Simulation summary

Compound	Case	Theory	Remark	Result
otherwise hydrogen-covered silicon (001)-(2×1) surface	reaction AsH2C(CH3)3(g) → AsHC(CH3)3* + H* (dissociative adsorption) at the two atoms of one dimer (bare Si and bare Si), 2.36 nm² cell	r2SCAN+rVV10	not checked against measurements	binding energy before reaction (negative if bound) -1.28 eV; reaction energy from separated reactants to product -2.75 eV
amorphous SiO2 with 4.1 OH/nm²	reaction O-H* + Si(nPr)(OMe)3 → O-Si(nPr)(OMe)2* + MeOH (first ligand exchange), 1.45 nm² cell	r2SCAN+rVV10	not checked against measurements; one patch of a glass that a learned potential made	binding energy before reaction (negative if bound) -1.42 eV; E(separated products) − E(separated reactants) -0.93 eV; energy change from separated reactants to products still adsorbed on the surface -1.42 eV; desorption energy of the volatile product 0.49 eV